Calculated properties

Within r2SCAN-D4/SMD//B3LYP-D4, the aqueous reaction H2O + Hf(OH)3(NH2) → NH3 + Hf(OH)4 (undissociated molecules at 1 mol/L in pure water, no explicit solvent) (remark: checked against only a few measurements) is found to have a Gibbs energy of reaction at 25 °C of -73.1 kJ/mol.

the formation of H2O and SiH(OH)2(GeH3) from H2O2 and SiH2(OH)(GeH3) in aqueous solution (un-ionized molecules at 1 M in pure water, without explicit solvation) was studied in DLPNO-CCSD(T)/CBS//B3LYP-D4 plus ωB97M-V/SMD solvation (remark: checked against only a few measurements), where its Gibbs energy of reaction at 25 °C equals -449.3 kJ/mol.

the reaction H3PO4 + Cd(OH)(SeH)(H2O)2 → P(O)(OH)2(OCd(OH)(H2O)2) + SeH2 in aqueous solution (un-ionized molecules at 1 M in pure water, without explicit solvation) was studied in LC-ωPBE-D3(BJ)/SMD//B3LYP-D4 (remark: checked against only a few measurements), where its Gibbs energy of reaction at 25 °C equals 2.9 kJ/mol.

Within r2SCAN-D4/SMD//B3LYP-D4, the formation of AlF(NH2)2(NH3) and Al(NH2)3(NH3) from HF and Al(NH2)2(NH3)(NHAl(NH2)2(NH3)) in an aqueous medium (un-ionized molecules at 1 M in pure water, without explicit solvation) (remark: checked against only a few measurements; the continuum hydrates HF too weakly) is found to have a Gibbs energy of reaction at 25 °C of -115.0 kJ/mol.

Within r2SCAN-D4/SMD//B3LYP-D4, the formation of SiH2(OH)(ONH2) and PH3 from NH2OH and SiH2(OH)(PH2) in aqueous solution (un-ionized molecules at 1 M in pure water, without explicit solvation) (remark: checked against only a few measurements) is found to have a Gibbs energy of reaction at 25 °C of -72.3 kJ/mol.

Within ωB97M-V/SMD//B3LYP-D4, the formation of H2SO4 and SiH(OH)(SiH3)(OSiH3) from S(O)2(OH)(OOH) and SiH(OH)(SiH3)2 in aqueous solution (un-ionized molecules at 1 M in pure water, without explicit solvation) (remark: checked against only a few measurements) is found to have a Gibbs energy of reaction at 25 °C of -549.6 kJ/mol and an electronic energy of reaction of -556.5 kJ/mol.

Within ωB97M-V/SMD//B3LYP-D4, the aqueous reaction Si(CH3)2(OSiH3)(CH=CH2) + H2O → Si(OH)(CH3)2(CH=CH2) + SiH3(OH) (un-ionized molecules at 1 M in pure water, without explicit solvation) (remark: checked against only a few measurements) is found to have a Gibbs energy of reaction at 25 °C of 8.2 kJ/mol and an electronic energy of reaction of 22.0 kJ/mol.

the step SiF3(Ge(GeH3)3) + H2O → SiF3(OH) + GeH(GeH3)3 in aqueous medium (un-ionized molecules at 1 M in pure water, without explicit solvation) was studied in r2SCAN-D4/SMD//B3LYP-D4 (remark: checked against only a few measurements), where its Gibbs energy of reaction at 25 °C equals -90.4 kJ/mol.